DFT results

formula; symmetry; theory; result
Be6TeO5; P31m; PBEsol; electron effective mass m* 0.65 m_0
Ti2N2S; P-3m1; r2SCAN; "C33 298.3 GPa; C44 104.9 GPa; Hill-averaged Poisson ratio 0.294; speed of sound (longitudinal, polycrystalline) 8.341 km s⁻¹; polycrystalline transverse sound velocity 4.505 km s⁻¹; Θ_D (elastic) 651.3 K"